compound; space group; theory; remark; ΔE vs. I-42m order [meV atom⁻¹]
monoclinic Cu2GaAlSe4; C2; PBEsol; -; -10.32
tetragonal Rb2ZnGeSe4; P42/mcm; LAK; doubtful: it includes the strain energy of another functional's geometry; 149.0
orthorhombic Li3AgI4; Amm2; PBEsol; -; -0.161
orthorhombic Li2HgSiSe4; Ama2; HISS; doubtful: it includes the strain energy of another functional's geometry; 0.944